DFT results

Formula	Symmetry	System	Theory	Result
wurtzite GaN	P6₃mc	(Fᵢ–Be_{Ga}) defect complex, charge -1, Cs symmetry, local vibrational mode: the 6th highest of 7, in a phonon gap	r²SCAN	vibration angle of the defect's Be atom with respect to the c-axis 89 degrees
HfSiO₄	I4₁/amd	(Si_{Hf}–B_{Si}) defect complex, charge -1, Cs symmetry, local vibrational mode: the 2nd highest of 3, mainly a stretch of O-B, in a phonon gap	r²SCAN	vibration angle of the defect's B atom with respect to the c-axis 12 degrees